Simulation summary

| Compound | Symmetry | Case | Functional | Remark | Result |
|---|---|---|---|---|---|
| Mg2Y2O5 | P63/mmc | - | DFT (PBEsol) | - | elastic constant C33 198.2 GPa; elastic constant C44 49.11 GPa; isotropic Poisson ratio (VRH) 0.324; longitudinal wave speed c_L in a polycrystal 6.907 km s⁻¹; shear sound speed (polycrystalline) 3.524 km s⁻¹; elastic-constant Debye temperature T_D 487.3 K |
| Lu2ScAgO6 | P-1 | - | DFT (PBEsol) | - | strong optical absorption onset E_onset at 10 μm⁻¹ 1.652 eV; R at 589 nm 31.02 %; index of refraction at 589 nm 2.981; extinction coefficient k at 589 nm 1.199; index of refraction at 193 nm 2.364; extinction coefficient k at 193 nm 0.847 |
| Ru2Ge3 | R-3c | - | PBEsol+DMFT | - | largest screened d-shell local moment in the paramagnetic phase 0.018 μ_B; largest instantaneous d-electron local moment 1.418 μ_B |
| MoAg2Co | Cmcm | - | r2SCAN meta-GGA | doubtful: it includes the strain energy of another functional's geometry | formation enthalpy 0.66 eV atom⁻¹ |
| C8H4As2 | P21/c | - | optB88-vdW | - | V/N 14.6 Å³ per atom |
| C18H4F4N4O4 | P-1 | - | rVV10 | doubtful | m_e* 4.00 m₀ |
| BeZn3Se4 | P-43m | under uniaxial strain of -3% in the [001] direction | GLLB-SC | - | directionally averaged hole effective mass (harmonic mean) 0.396 m₀ |
| Ce2GeBr2 | P-3m1 | - | rev-vdW-DF2 | - | calculated density 5.529 g/cm^3; mean NN distance 2.988 Å; unit-cell edge length a 4.233 Å; lattice parameter c 9.925 Å; average nearest-neighbor distance at the 6-coordinate Ce site 2.994 Å |
| CsMg3ZnPAs2 | Pmm2 | -1.5% biaxial strain in the (010) plane, other dimensions held | GAM | - | median optical transition energy E_med 3.888 eV; strain energy 3.091 meV/atom; mean in-plane stress σ_∥ (positive = tensile) -1.180 GPa |
| Zr4NiGa | P4/mcc | at a pressure of 3 GPa | r2SCAN meta-GGA | - | mean density of states in a window of roughly ±0.4 eV centred on E_F 1.123 states/eV per atom |
| B3N | Cmmm | - | r2SCAN+rVV10 | - | mean density of states in a window of roughly ±0.2 eV centred on E_F 0.123 states/eV per atom |
| CaZrO3 | P4/mbm | - | DFT (PBEsol) | - | elastic constant C33 408.2 GPa; elastic constant C44 89.16 GPa; median optical transition energy E_med 7.534 eV; isotropic Poisson ratio (VRH) 0.254; longitudinal wave speed c_L in a polycrystal 7.893 km s⁻¹; shear sound speed (polycrystalline) 4.532 km s⁻¹ |
| HfHgS2 | R-3m | - | B3PW91 | - | calculated E_g (direct) 1.274 eV |
| AgFe2SbTe4 | Aem2 | - | DFT-LDA | - | calculated energy gap 0.00 eV |
| Sb2GaP2As | Imm2 | - | PET-OMat-S (machine-learned potential) | - | formation enthalpy 0.20 eV atom⁻¹ |
| BaIrPtO6 | P312 | +1% (0001) biaxial strain | r2SCAN+SOC | - | net spin moment 0.28 μB per atom |